Computed values

Sc7Hf2TaN10 (scandium hafnium tantalum nitride) (P2/m), (10-2) slab
functional: r²SCAN
surface energy: 1.74 J/m2

iron orthoniobate(110) surface (C2/m)
functional: r²SCAN+U
surface energy: 0.83 J/m2

In3MgON3(210) surface (Pmc21)
functional: r²SCAN+rVV10
surface energy: 1.52 J/m2

Sc2Ni2SnTe (scandium nickel tin telluride) (P-4m2), (110) slab, non-spin-polarized
functional: r²SCAN+rVV10
surface energy: 1.69 J/m2

Mo4RuSi3 (I4/mcm), (411) surface
functional: r²SCAN
surface energy: 2.44 J/m2

Zr3B4N (R-3m), (10-14) surface
functional: GGA-PBEsol
surface energy: 3.22 J/m2

La2ZrS5 (lanthanum zirconium sulfide) (Pnma), (110) slab
functional: r²SCAN+rVV10
surface energy: 0.91 J/m2

aluminum antimonate(100) surface (I41md)
functional: r²SCAN
surface energy: 1.39 J/m2

LiSrAlSb2 (P2/m), (101) surface
functional: r²SCAN
surface energy: 0.52 J/m2

Bi4NiTe3 (bismuth nickel telluride) (R3m), (0001) slab, non-spin-polarized
functional: r²SCAN+rVV10
surface energy: 0.25 J/m2

intermetallic Ta3Nb(211) surface (Pm-3n)
functional: r²SCAN
surface energy: 2.50 J/m2

B3O2F5(041) surface (Cc)
functional: r²SCAN
surface energy: 0.12 J/m2

beryllium orthovanadate(110) surface (P-4)
functional: r²SCAN
surface energy: 0.36 J/m2

ZnPt3O4 (zinc platinum oxide) (P-43n), (310) slab
functional: r²SCAN
remark: perhaps lowered by a distortion
surface energy: 0.87 J/m2

Li2Ag (P6/mmm), (10-10) surface
functional: GGA-PBEsol
surface energy: 0.68 J/m2

CdZn3Se4 (cadmium zinc selenide) (Pmn21), (230) slab
functional: r²SCAN+rVV10
surface energy: 0.48 J/m2